Crystal	Symmetry	Case	Functional	Remark	Result
HfSn₂PtSe₈	-	gallium atom occupying a tin lattice site (Ga_{Sn}) (site 2 of 2) in a sheet, 1-in-6 replacement	HSE06	doubtful: it includes the strain energy of another functional's geometry	substitution energy 0.7 eV
trigonal ScNi₂B	P3₂12, No. 153	copper atom occupying a nickel lattice site (Cu_{Ni}), 1-in-18 replacement	r2SCAN+rVV10	-	substitution energy 0.8 eV
trigonal MgCd₂STe₂	P3m1, No. 156	(112̄0) face, t_film = 4.4 Å	PBEsol	-	calculated smallest direct gap 2.322 eV
rhombohedral Ge₆SnSe₈	R3̄, No. 148	nanosheet, number of layers: 1	r²SCAN	-	hole mass (harmonic mean over directions) 0.536 m_e